DFT results

RhPtO4 (space group Cmmm) was studied in MACE-MPA-0 (machine-learned potential), where its volume per atom equals 11 Å^3/atom. TiZrPb2O6 (space group P4mm) (-3% biaxial strain in the (100) plane, other dimensions held) was studied in PBEsol, where its directional harmonic mean hole mass ⟨1/mh*⟩⁻¹ equals 0.470 m_e, its strain energy Es equals 23.98 meV/atom and its average in-plane stress (tensile positive) equals -9.863 GPa. Bi4O4TeSe (space group Cmmm) was studied in MACE-MPA-0 (machine-learned potential), where its volume per atom equals 20 Å^3/atom. Within MACE-MPA-0+D3(BJ) (machine-learned potential), Li2TaPO6 (space group P4/m) (at 8 GPa) is found to have a volume per atom of 9 Å^3/atom. Hg3Cd5Te8 (space group Pm) (Pm order with 50% unlike pairs) was studied in r2SCAN, where its volume per atom equals 35 Å^3/atom. IrCoPt2Si4 (space group Pm) was studied in PBE, where its volume per atom equals 14 Å^3/atom. Within revPBE, CaSnF6 (space group R-3) (on the lattice of CdSnF6) is found to have an average electron effective mass of 0.90 m_e. Mg2HfSiO6 (space group R3) was studied in HSE06, where its calculated band gap equals 6.5 eV.